Simulation summary

compound; symmetry; theory; remark; energy of mixing from Sr4SSe3 and Sr4STe3 in the Cmmm structure [meV/atom]
Sr₄STe₂Se; Cmmm; HSEsol; doubtful: it includes the strain energy of another functional's geometry; 41.36